Calculated properties

| compound | space group | functional | result |
|---|---|---|---|
| MnKClF2 | P4/mmm, no. 123 | HSE06 | calculated band gap Eg 5.4 eV |
| Ga3RhScY2Si2 | Amm2, no. 38 | r²SCAN | mean imaginary dielectric constant ε₂ due to interband transitions at wavelengths of 800 to 2500 nm 18 |
| C14H10N4S2 | P21/c | r²SCAN+rVV10 | E_above_hull 264 meV per atom; cohesive energy Ec 5.14 eV per atom; density 1.60 g cm⁻³ |
| CuY2Ge3 | Fmmm, no. 69 | r²SCAN | electric field gradient Vzz at Cu -0.47 ×10²¹ V/m²; Cu quadrupolar asymmetry parameter ηQ 0.82; magnitude of the Cu quadrupole coupling constant 2.52 MHz; highest Cu NQR frequency 1.39 MHz |
| Sn3Pd4Ca2As | P-4m2, no. 115 | r²SCAN | compression modulus 86 GPa |
| TiHfMg | P4/nmm, no. 129 | r²SCAN | magnitude of the Hf quadrupole coupling constant 121 MHz; highest Hf NQR frequency 25.9 MHz; electric field gradient Vzz at Ti -0.79 ×10²¹ V/m²; Ti quadrupolar asymmetry parameter ηQ 0.00; magnitude of the Ti quadrupole coupling constant 4.69 MHz; highest Ti NQR frequency 1.00 MHz |
| In2Zn2La3 | C2/m, no. 12 | r²SCAN | magnetization 0.061 T; spin polarization of the density of states at the Fermi level -2 % |
| Zr5Ge3O | P6_3/mcm, no. 193 | r²SCAN | 2p-projected electron count per O site in the occupied bands 4.9; oxygen 2p band centre (filled states only, Fermi level at zero) -6.47 eV |